## c-Si, Ge–Al complex (Ge_Si–Al_Si)
HSE results
remark: shallow levels aren't counted
only stable charge: -1 e

## zinc-blende GaAs (F-43m), B on Ga's site next to Be on Ga's site
HSE results
remark: shallow levels aren't counted
only stable charge: -1 e

## CuAu-type In0.5Ga0.5As, Te–Be complex (Te_As–Be_Ga), an ordered alloy
HSE results
remark: shallow levels aren't counted
only stable charge: 0 e

## bixbyite In2O3, Ti–Ge complex (Ti_In–Ge_In)
HSE results
remark: shallow levels aren't counted
only stable charge: 2 e